Calculated properties

Task: estimate the B3LYP-D4/C-PCM with no outer waters result for the uncharged aqueous species [WCl5(H2O)] (octahedral structure, 2S + 1 = 2).
Answer: minimum W–Cl bond length 2.302 Å, longest bonded W–Cl distance 2.357 Å and W–O distance to the aqua ligand 2.137 Å